Mg2SrP2 (#164); r2SCAN; volume: 23 Å³/atom
Cu2NaO2 (#62); r2SCAN; volume: 12 Å³/atom